First-principles data

Crystal & Symmetry & System & Method & Remark & CQ(¹¹⁵In) [MHz] \\
\hline
monoclinic IGZO & P2/m & substitutional Os impurity at the Ga site, Ga and Zn ordered in rows, charge +2, spin 1/2, about Cs symmetry, nucleus: In with 6 O at 2.13 to 2.26 Å, 3.68 Å from the atom with the most spin, mean of 2 alike & DD-PBE0 on HSE06 geometries & the sign means little, as η is near 1 & 157 \\